DFT results

- amorphous porous organosilicate (SiCOH) with a 2:3 molar ratio of methyl groups to silicon (Si27C18O45H54 structural model), reaction Si-O + HBr → Si-Br + H-O of one molecule with one Si-O bond, at one 1.63 Å bond picked for a low product, with the attacked Si bonded to 3 O and 1 C, and the leaving O to 2 Si at an angle of 151° to the bond: rev-vdW-DF2 on r2SCAN+rVV10 geometries (remark: not checked against measurements; the glass is a bond-switching model) energy of the molecule beside the bond before it reacts (relative to the free gas and the empty glass) -0.33 eV
- BPSG with an atomic ratio B:P:Si = 3:2:14 (modeled as Si28B6P4O75), reaction Si-O + H2O → Si-OH + H-O of one molecule with one Si-O bond, at one 1.62 Å bond picked for a low transition state, with the attacked Si bonded to 4 O, and the leaving O to 2 Si at an angle of 144° to the bond: r2SCAN on r2SCAN+rVV10 geometries (remark: not checked against measurements; the glass is a bond-switching model) energy of the molecule beside the bond before it reacts (relative to the free gas and the empty glass) -0.30 eV